First-principles data

crystal & system & method & remark & energy difference ΔE (this structure minus the polar one) [meV per 8-atom cell] & magnitude of the vacuum-level difference across it [V] & thickness t between the top and bottom planes of atoms [Å] \\
\hline
NbOI$_2$-type HfOI$_2$ monolayer & lowest form kept from a search in a 2×1 cell, on the polar form's lattice, space group Pmma & r²SCAN+rVV10 & not checked against measurements; it has no polar well; only roughly relaxed, and may have returned to the polar or another known form & 0.0 & 0.00 & 4.15 \\